DFT results

crystal & space group & functional & result \\
\hline
orthorhombic B4C4Ta7 & Immm & r²SCAN & density of states at the Fermi level with spin-orbit coupling 0.17 per eV per atom; atomisation energy per atom including spin-orbit effects 7.95 eV atom⁻¹ \\
tetragonal Ir3PdSc4 & P4/mmm & r²SCAN & density of states at the Fermi level with spin-orbit coupling 0.32 per eV per atom \\